formula	symmetry	case	theory	remark	mean electronic relative permittivity	long-wavelength refractive index (mean over directions)
K$_{3}$Ag$_{3}$P$_{2}$	R-3m, #166	lattice parameters set to K$_{3}$Ag$_{3}$As$_{2}$ values	DFT (PBEsol)	doubtful	7.820	2.796